Calculated properties

* TaMo₃Ge₄Si₄ (space group Pm, no. 6), As_Si defect (next to 3 Ge, 3 Mo, 2 Si and 2 Ta), 1 out of 8: r²SCAN average DOS within approximately ±0.4 eV of the Fermi level 0.162 states/eV per atom
* Ta₂WGe₃Si₃ (space group C2, no. 5), Hf_Ta defect, 1 out of 6: r²SCAN+SOC average DOS within approximately ±0.4 eV of the Fermi level 0.275 states/eV per atom
* HfNbCr4 (space group F-43m), Mn substituting for Cr, 1 in 16: r²SCAN+rVV10 average DOS within approximately ±0.4 eV of the Fermi level 0.729 states/eV per atom
* CrRh₂Sn (space group P4/mmm, no. 123), Co_Cr defect, 1 out of 8: GGA-PBEsol average DOS within approximately ±0.4 eV of the Fermi level 0.864 states/eV per atom, spin polarisation in the vicinity of the Fermi level 32.18 %, cell spin magnetic moment 25.9 Bohr magnetons, max. atomic spin moment ms 3.138 Bohr magnetons
* Ag₃Cu₃Pt (space group Cmcm, no. 63): GGA-PBEsol (remark: doubtful) average DOS within approximately ±0.4 eV of the Fermi level 0.297 states/eV per atom
* LuB₁₂ (space group Fm3̄m, no. 225): r²SCAN average DOS within approximately ±0.4 eV of the Fermi level 0.071 states/eV per atom
* Cu₃Ru₃NbIr (space group P3m1, no. 156): OFR2 average DOS within approximately ±0.4 eV of the Fermi level 0.768 states/eV per atom
* Hf₅Ti₂C₇ (space group P1̄, no. 2): HSEsol average DOS within approximately ±0.4 eV of the Fermi level 0.102 states/eV per atom